Computed values

With rev-vdW-DF2, we obtain for orthorhombic copper dichloride (CuCl2) (space group No. 58) a largest Cu–ligand distance in the first coordination shell of 2.267 Å.
With MACE-MPA-0 (machine-learned potential), we obtain for tetragonal SrTiN2 (space group No. 129) a bulk elastic modulus of 114 GPa.
With DFT-PBEsol, we obtain for monoclinic Hf2MoTiO8 (space group No. 6) (remark: not the ground state) a magnetic moment of 0.17 μ_B/atom.
With DFT-PBEsol, we obtain for In3GaP4 (space group I-42m) (on the lattice of In3GaSe4) a density of states N(E) averaged over approximately E_F ± 0.2 eV of 0.844 states/eV per atom.
With DFT-PBE, we obtain for L12 PtFe3 (space group Pm-3m) a density of states N(E) averaged over approximately E_F ± 0.2 eV of 1.122 states/eV per atom, an average Fermi velocity of 3.090 10⁵ m/s, a spin polarization P close to the Fermi level of -60.99 %, an arithmetic mean of the Voigt and Reuss shear moduli of 29.36 GPa, a modulus of elasticity (Hill average) of 83.39 GPa and an elastic stiffness constant C11 of 185.2 GPa.
With TPSS, we obtain for tetragonal TaMoCo6 (space group No. 123) a calculated VBM–CBM gap of 0.00 eV.
With DFT-PBEsol, we obtain for tetragonal ScInN2 (space group No. 123) (uniaxial [110] strain of -0.5%) a calculated minimum vertical band gap of 0.889 eV.
Calculations on rhombohedral Ga4AlAs5 (space group No. 160) with optB88-vdW yield a formation energy per atom of -0.39 eV/atom.
Calculations on quartz (silicon(IV) oxide) (space group No. 154) with DFT-PBE yield a bulk elastic modulus of 37 GPa. Experimentally, SiO2 (P3221) has a bulk modulus of 36.5 GPa (quartz, isotropic polycrystalline average).
Calculations on gray arsenic with DFT-PBEsol yield a calculated density of 5.965 g/cm^3, an average distance from each atom to its closest neighbor of 2.532 Å, a unit-cell parameter a of 3.782 Å, a c of 10.10 Å and an average As-site bond length (6 nearest neighbors) of 2.776 Å. In the lab, it shows a density of 5.73 g/cm³ (grey, 293 K) and a = 3.76, c = 10.548 Å (α (metallic, rhombohedral), 299 K).
With PBEsol+D3, we obtain for B1 silver monochloride a directional harmonic mean hole mass ⟨1/m_h*⟩⁻¹ of 0.600 m_0.
With r2SCAN+D3(BJ), we obtain for Sn2Mo2S3Te5 (space group Pm) a calculated density of 6.121 g/cm^3, an average distance from each atom to its closest neighbor of 2.614 Å, a unit-cell parameter a of 5.565 Å, a lattice parameter b of 3.473 Å, a c of 16.52 Å and a β (conventional cell) of 98.62 deg.